First-principles data

With HSE06, we obtain for Zn2Sc3SbS8 (R-3m, No. 166) a calculated band-gap energy of 0.72 eV. With HSE06, we obtain for Be2BPN4 (I-4, No. 82) a calculated band-gap energy of 5.11 eV. With r²SCAN+U, we obtain for double perovskite La2MnTiO6 a calculated band-gap energy of 2.22 eV. With DD-RSH-CAM, we obtain for NaBC5 (P-6m2, No. 187) a calculated band-gap energy of 0.73 eV.